First-principles data

TaN (P63/mmc), on the lattice of MoN
functional: WC
D(E) averaged from about 0.2 eV below to about 0.2 eV above EF: 0.266 states/eV per atom
Fermi-surface average of vF: 4.955 10⁵ m/s

rhombohedral KAgBr3 (R3c)
functional: revPBE+D3(BJ)
D(E) averaged from about 0.2 eV below to about 0.2 eV above EF: 0.326 states/eV per atom

monoclinic Pd2Ni2AuIn5 (Pm), under biaxial strain of +2% in the (001) plane
functional: DFT (PBEsol)
remark: doubtful
D(E) averaged from about 0.2 eV below to about 0.2 eV above EF: 0.417 states/eV per atom
total energy per atom referenced to zero strain: 6.700 meV per atom

TiWGe (P-62m), +1% biaxial strain in the (11-20) plane, other dimensions held
functional: optB88-vdW
D(E) averaged from about 0.2 eV below to about 0.2 eV above EF: 0.882 states/eV per atom

CrB-type YSi
functional: LAK
D(E) averaged from about 0.2 eV below to about 0.2 eV above EF: 0.446 states/eV per atom
Fermi-surface average of vF: 5.011 10⁵ m/s

Ta4N5 (I4/m), +2% biaxial strain in the (110) plane, other dimensions held
functional: DFT (PBE)
D(E) averaged from about 0.2 eV below to about 0.2 eV above EF: 0.178 states/eV per atom

orthorhombic LaSbN2I2 (Pmm2), at a pressure of 4 GPa
functional: rev-vdW-DF2
remark: doubtful
D(E) averaged from about 0.2 eV below to about 0.2 eV above EF: 0.219 states/eV per atom

In3AlN3As (R3m)
functional: r²SCAN+rVV10
remark: doubtful
D(E) averaged from about 0.2 eV below to about 0.2 eV above EF: 0.045 states/eV per atom

orthorhombic WMo3C4 (Pmm2), under biaxial strain of +1.6% in the (001) plane
functional: DFT (r2SCAN)
D(E) averaged from about 0.2 eV below to about 0.2 eV above EF: 0.184 states/eV per atom
total energy per atom referenced to zero strain: 13.06 meV per atom
mean biaxial stress (tension positive): 12.39 GPa

tetragonal Ba2TiNbO6 (P4/mmm)
functional: DFT (PBEsol)
D(E) averaged from about 0.2 eV below to about 0.2 eV above EF: 0.198 states/eV per atom

rhombohedral Ag5AsBr2 (R-3m)
functional: DFT (LDA)
D(E) averaged from about 0.2 eV below to about 0.2 eV above EF: 0.206 states/eV per atom

NbCr2C3 (P-62m), at 10 GPa
functional: DFT (PBEsol)
D(E) averaged from about 0.2 eV below to about 0.2 eV above EF: 0.545 states/eV per atom